Calculated properties

According to r²SCAN+rVV10//rev-vdW-DF2, the reaction N2H4* → NH2NH* + H* on Ir(211) precovered with 1.6 (EtCp) per nm² (1.82 nm² cell) (remark: the same calculation in rev-vdW-DF2 missed its lab check on clean surfaces' barriers; the clean surface's cell may differ in width) has a coverage-induced shift of the transition-state energy from its clean-surface value, both relative to the gas phase of 0.36 eV.